{"formula": "Bi3SbTe6", "sg": "R-3m", "case": "interstitial Ru, an ordered alloy, in the growth that favours it most, with chemical potentials relative to the elements of -0.92 eV for Ru", "xc": "r2SCAN+rVV10 with HSE06 band edges", "remark": "a lower state may be missing; not checked against measurements", "E_f(q = +3, EF = E_VBM) [eV]": 1.89, "E_f(q = +2, EF = E_VBM) [eV]": 1.85, "E_f(q = +1, EF = E_VBM) [eV]": 2.20, "E_f(q = 0, EF = E_VBM) [eV]": 2.64, "E_f(q = -2, EF = E_VBM) [eV]": 3.94, "midgap formation energy [eV]": 2.54}
{"formula": "a-InZnO (In:Zn = 1:3)", "case": "Zn atom (bonded to 4 O; 2.89 Å from the defect) at an O vacancy holding two H (charge +2; as one H on metal and a hydroxyl; the missing O was bonded to 4 Zn; nearest metals Zn at 1.9 Å, Zn at 1.9 Å, Zn at 2.1 Å, Zn at 3.2 Å and Zn at 3.4 Å)", "xc": "HSE06 on r2SCAN geometries", "remark": "such values missed their lab check; a learned potential made the glass", "C_Q(⁶⁷Zn) [MHz]": 15.8}
{"formula": "zincblende GaAs", "case": "Bi_Ga, q = +2", "xc": "r2SCAN", "remark": "such values missed their lab check; one k-point can split like atoms by about 0.3 eV", "As 3d binding-energy shift from the defect-free crystal in the initial-state approximation (average of 4 atoms 2.7 Å from the defect center) [eV]": 1.06}
{"formula": "bare Pd(111)", "case": "C atom (bonded to O and Mo; one of 3 alike) of intact adsorbed Mo(CO)6, coverage 0.95 per nm²", "xc": "r2SCAN ΔSCF on r2SCAN+rVV10 geometries", "remark": "its lab check passed, but had no case like this; at best metastable, as a reacted form is lower", "C 1s core-level binding energy relative to EF (calibrated against one experimental peak) [eV]": 285.77}